K2NaGa3Te6 in No. 12 was studied in DFT-LDA, where its density of states within about 0.4 eV of the Fermi energy equals 0.392 states/eV per atom.